Task: estimate the rev-vdW-DF2 result for the band of the rock of CH3 bonded to N (mixed with the antisymmetric N-C stretch of CH3 bonded to N; the 4th highest in wavenumber of 4 such; 4 modes per cell) at the reacting site after the step O-H* + SiMe2(NMe2)2 → O-SiMe(NMe2)2* + CH4 on amorphous SiO2 with 4.1 OH per nm² (1.5 nm² cell) (remark: such values missed their lab check in r2SCAN+rVV10; one small patch, and a learned potential made the glass; the product may have lower forms).
Answer: harmonic wavenumber (intensity-weighted mean) 1054 cm-1